First-principles data

- Ga3NiIr2Ti3 (P-62m), (10-10) slab, 12.3-Å-thick slab: r2SCAN+rVV10 computed bandgap energy 0.00 eV
- TaZrHf2S8 (C2/m): HISS+SOC computed bandgap energy 0.00 eV